Computed values

Crystal	Symmetry	System	Functional	Remark	Result
normal spinel Al2MgO4	-	W interstitial, growth conditions chosen to minimise the dopant's formation energy, W chemical potential 0 eV referenced to the element	r²SCAN with HSE06 band edges	a lower state may be missing; not checked against measurements	defect formation energy of the +2 charge state for EF at the valence band edge 1.79 eV; defect formation energy of the +1 charge state for EF at the valence band edge 7.16 eV; defect formation energy of the 0 charge state for EF at the valence band edge 12.88 eV; defect formation energy of the -1 charge state for EF at the valence band edge 19.32 eV; defect formation energy of the -2 charge state for EF at the valence band edge 26.18 eV; defect formation energy of the -3 charge state for EF at the valence band edge 33.37 eV
Ru(10-10) with 1.1 Cl per nm² on its terrace	-	etch step *RuO2 + *Cl → RuO2Cl(g) (the Ru is an adatom, and takes Cl from the terrace), 0.92 nm² cell	rev-vdW-DF2//r²SCAN+rVV10	not checked against measurements; its electronic state is in doubt; r2SCAN+rVV10's magnetism here may be an artefact; the open-shell product is less sure	largest cumulative energy rise from any state to a later one on the reaction and desorption pathway 6.85 eV
Ge interstitial in a-In2O3	-	EF = Eg/2 above the VBM	DFT-r2SCAN	not checked against measurements; a learned potential made the glass; the cell was lower at charge +3, which isn't counted	energetically favoured charge state 4 e
amorphous HfOF2 model	-	reaction Hf* + F* + Sn(acac)2(g) → Hf(acac)* + SnF(acac)(g) at a top Hf atom (originally bonded to 6 F), 1.39 nm² surface cell	rev-vdW-DF2//r²SCAN+rVV10	not checked against measurements; one site of one small amorphous model	energy of reaction for ligand uptake -0.74 eV
polar orthorhombic (Pca21) HfO2 with La on 6.25% of the cation sites and compensating vacancies on 1.56% of the O sites, with the dopants filling adjacent cation planes in turn, normal to the polar phase's b axis	-	Hf30La2O63 cell at zero stress, most favorable ferroelectric switching path found without constraints in 32 formula units	r²SCAN+rVV10	not checked against measurements	polarization switching barrier 53.2 meV per formula unit
amorphous indium-gallium oxide (3:1 In:Ga)	-	pristine, quenched model 7	HSE06 ΔSCF on r²SCAN geometries	such values missed their lab check; a learned potential made the glass	Δ[EB(O 1s) − EB(In 3d)] (mean binding energies, relative to crystalline In2O3) -0.05 eV; change in the site-averaged binding-energy spacing ΔEB(O 1s − Ga 2p) on going from crystalline β-Ga2O3 to the sample -0.38 eV
AlN (aluminum nitride)	P63mc	C substituting for N at a c-type threading screw dislocation (TSD), b = [0001], u = [0001], lowest-energy core of those found, linear defect density 1/(10.0 Å)	DFT-r2SCAN	-	shortest interatomic distance from C in the bulk crystal (charge state -1) 1.89 Å; Löwdin partial charge of C in the bulk for the -1 charge state -1.23 e
a free-standing (101) film of 6 cation layers cut from anatase (I41/amd) TiO2	-	2×1 cell, bare, doped with 2 Dy for Ti and 1 O vacancy per 39 Å² cell, dopants in the outermost cation layer	r²SCAN+rVV10	not checked against measurements	solution energy (taking up bixbyite Dy2O3 and giving off rutile TiO2) 0.653 eV per Dy; dopant-induced shift in the vacuum-level step ΔE_vac (dopant side minus far side) -1.22 eV
decomposition of adsorbed CH3NH2 to adsorbed CH3 and adsorbed NH2 on Si/Ti-terminated Ti5Si3(0001)	-	-	harmonic transition-state theory on rev-vdW-DF2	this method missed its lab check on barriers; the program warned about an electronic state	log10 of the rate constant of the forward reaction in s⁻¹ at 200 °C 1.4; log10 of the rate constant of the forward reaction in s⁻¹ at 300 °C 3.3; log10 of the rate constant of the forward reaction in s⁻¹ at 400 °C 4.7; log10(k_rev/s⁻¹) at 300 °C, per site at unit coverages -14.5; log10 γ at 300 °C, γ = reaction probability per gas-surface collision -1.4
reaction Al(hfac)Cl2* → Al(hfac)Cl* + Cl* on Al/Cu-terminated η2-CuAl(001) (axes b < c < a)	-	hfac: hexafluoroacetylacetonate	harmonic transition-state theory on rev-vdW-DF2	this method missed its lab check on barriers	log10 of the rate constant of the forward reaction in s⁻¹ at 200 °C 11.9; log10 of the rate constant of the forward reaction in s⁻¹ at 300 °C 12.0; log10 of the rate constant of the forward reaction in s⁻¹ at 400 °C 12.1; log10(k_rev/s⁻¹) at 300 °C, per site at unit coverages 9.1; log10 γ at 300 °C, γ = reaction probability per gas-surface collision 0.0
Si3N4 on the polar faces of GaN	-	N atom (bonded to 3 Si at 1.71 to 1.78 Å; 4.8 Å from the defect's centre; 5.3 Å into the amorphous Si3N4 from the interface at the N face (000-1) of GaN) at an N vacancy (charge 0; spin moment 1 μB; 5.1 Å into the amorphous Si3N4 from the interface at the Ga face (0001) of GaN) in a stack	HSE06 ΔSCF	atoms' shifts narrowly missed their lab check; one small model of the interface; the mean of any spin-split line; includes a wider rearrangement of the stack; atoms move off their sites; a lower structure may be missing	N 1s core-level shift relative to the same atom in the defect-free structure -0.26 eV
interstitial F in amorphous Ga-Zn oxide (Ga:Zn = 1:2)	-	at a site where it rests at charge -1 as a fluoride ion, with F bonded to Zn at 1.91 Å, Zn at 2.11 Å, Zn at 2.32 Å, Fermi level at the conduction band minimum, against ½F2	HISS	a learned potential made the glass; not checked against measurements; one site in one model	formation energy in charge state -1 -4.50 eV
a-SiO2 on a-InGaZnO4	-	O atom (bonded to 1 H at 1.01 Å, 1 Zn at 2.09 Å and 2 In at 2.14 to 2.21 Å; bonded to the added H; 2.3 Å into the amorphous InGaZnO4 from the interface) at a Ga vacancy with added 2 H (charge -1; 2.4 Å into the amorphous InGaZnO4 from the interface) in a stack	r²SCAN ΔSCF on HSE06 geometries	atoms' shifts narrowly missed their lab check; one small model of the interface; includes a wider rearrangement of the stack; atoms move off their sites	O 1s core-level shift relative to the same atom in the defect-free structure 1.01 eV
wurtzite BeO	P63mc	Ta on Be's site	r²SCAN with HSE06 band edges	spin-orbit coupling matters here, and is left out; less sure for a partly filled d or f shell; a charge may not be stable; the host's gap may be too narrow	ε(−2/−1) − Ev 8.13 eV; Ec − ε(−2/−1) 1.44 eV
an N vacancy near the interface of Al2O3 on Al0.25Ga0.75N(0001)	-	6.1 Å into the Al0.25Ga0.75N from interface 2, the N face, (000-1), of Al0.25Ga0.75N against Al2O3, at a site bonded to 4 Ga	DFT-HSE06	one site in one model; a metastable level; not converged with the cell's size; this method missed its lab check	ε_vert(+3→+2) − E_VBM(Al0.25Ga0.75N) 1.98 eV; Franck-Condon shift in the final state of the +3 → +2 charge transition 0.99 eV; ε_vert(+2→+3) − E_VBM(Al0.25Ga0.75N) 0.06 eV; Franck-Condon shift in the final state of the +2 → +3 charge transition 0.93 eV; mass-weighted displacement ΔQ between charge states +3 and +2 3.8 amu^½ Å
clean Si(001)-2×1, with one As atom just under the site	-	reaction SiH2Cl2(g) → SiHCl2* + H* (dissociative adsorption) at the two atoms of one dimer (bare Si and bare Si), 2.36 nm² cell	r²SCAN+rVV10	not checked against measurements	energy of adsorption before reaction, with negative values for bound states -0.45 eV
m-HfO2(001), aminated, with bridging NH2 and bridging OH densities of 3.8 and 3.8 per nm² respectively	-	band of the antisymmetric Si-C stretch of CH3 bonded to Si (mixed with the rock of CH3 bonded to Si; 2 modes per cell) at the reacting site after the step N-H* + SiMe3(NMe2) → N-SiMe3* + HNMe2, cell area 1.1 nm²	rev-vdW-DF2	the product may have lower forms	mean length of the bonds involved in the stretch 1.883 Å
pristine β-Ga2O3(010)	-	band of the antisymmetric C-H stretch of CH3 bonded to N (the higher in wavenumber of 2 such; 2 modes per cell) at the reacting site after the step SiMe3(NMe2) → SiMe3* + NMe2*, cell area 1.4 nm²	rev-vdW-DF2	the product may have lower forms	mean length of the bonds involved in the stretch 1.097 Å
amorphous indium-zinc oxide (2:1 In:Zn)	-	Zn atom (neighbours O at 1.94, 1.95 and 1.99 Å; H at 1.80 Å; nearest metal Zn at 2.92 Å; 1.8 Å from the defect) at an O vacancy holding one H (charge -1; as H on metal; the missing O was bonded to 2 In and 2 Zn; nearest metals Zn at 1.8 Å, In at 1.8 Å, Zn at 2.3 Å, In at 2.3 Å and Zn at 3.3 Å)	r²SCAN ΔSCF	not checked against measurements; a learned potential made the glass; the structure isn't a minimum in HSE06; it may ionize in a larger cell; metals trap two of the electrons, and in HSE06 such forms are almost never as stable as charge +1; without the cell's charged background, about 0.2 eV higher per unit of positive charge	EB(Zn 2p) − ⟨EB(Zn 2p, defect-free film)⟩ 0.12 eV
the gas-phase ligand exchange SiHCl3 + Ga(CH3)3 → SiHCl2CH3 + Ga(CH3)2Cl	-	-	PW6B95-D3(BJ)//ωB97X-D3(BJ)	not checked against measurements	ΔH of reaction at 298 K -72.8 kJ mol⁻¹
cubic In2O3	-	substitutional N impurity at the O site complexed with an In vacancy, at the In site with 6 O neighbors (average distance 2.19 Å), spin moment 0 μB in the +2 charge state and 1 μB in the +1 charge state	DD-r²SCAN	it has rearranged away from the named sites; one charge is never the lowest (negative U); such values missed their lab check	vertical photoionisation energy for electron release from charge state +1 2.42 eV
a-InGaZnO4 model prepared by cooling at 3 K/ps	-	O atom (neighbours Ga at 1.91 Å (which has 5 O), In at 2.07 Å (5 O), In at 2.12 Å (5 O); 2.42 Å from the defect) at an O vacancy (charge +2; the missing O was bonded to 3 In and 1 Zn; nearest metals In at 2.2 Å, In at 2.3 Å, In at 2.6 Å, Zn at 2.7 Å and Ga at 3.1 Å), broadening of 1 eV, energy axis shifted so the ZnO peak matches experiment	r²SCAN with a full core hole	such values missed their lab check; a learned potential made the glass	position of the 5th of 5 absorption peaks at the O K edge 547.1 eV
c-BN	-	substitutional Ti impurity at the B site, charge -1, spin 1, about Td symmetry, nucleus: N with 4 B at 1.56 to 1.59 Å, 3.0 Å from the atom with the most spin, mean of 12 alike	DD-PBE0 on HSE06 geometries	-	¹⁴N Fermi contact hyperfine constant 0.16 MHz; ¹⁴N anisotropic hyperfine constant b (A∥ = a + 2b) 0.20 MHz; local spin population from Voronoi analysis 0.004 electrons
Ta(CH3O)2(CH3)3 + Al(CH3)3 → Ta(CH3O)(CH3)4 + Al(CH3O)(CH3)2 TS (ligand exchange, gas phase)	-	singlet-state reaction	ωB97X-D3(BJ)	-	Al···O separation in the nascent bond 2.83 Å; Mayer bond order of the forming Al-O bond 0.05